DFT results

Formula & Space group & System & Theory & Remark & Result \\
\hline
bixbyite In2O3 & Ia-3 & Bi on In's site, charge +1, spin 1/2, on the In site with 6 O at a mean 2.19 Å, about C2 symmetry, nucleus: O with 3 In at 2.17 to 2.26 Å and 1 Bi at 2.23 Å, 2.23 Å from the atom with the most spin, mean of 2 alike & DD-PBE0 on HSE06 geometries & the sign means little, as η is near 1 & ¹⁷O nuclear quadrupole coupling e²Qq/h -2.49 MHz \\
reaction of the HF$_2$⁻ anion with Si(OH)$_2$F–OSi(OH)$_3$ (model compound for SiO$_2$) that cleaves the Si–O linkage in water & - & 6 extra explicit H2O, [etchant] = 1 M, associative pathway & ωB97M-V/SMD//B3LYP-D4 & this method missed its lab check & gas-phase electronic energy term in the Gibbs free energy barrier ΔG‡ at 25 °C 41.3 kJ/mol; solvation contribution to the Gibbs free energy of activation (implicit solvent, 25 °C) -11.4 kJ/mol; ZPE contribution to ΔG‡ at 25 °C 2.4 kJ/mol; thermal enthalpy contribution to the Gibbs free energy of activation at 25 °C -1.6 kJ/mol; −TΔS contribution to ΔG‡ at 25 °C 4.0 kJ/mol \\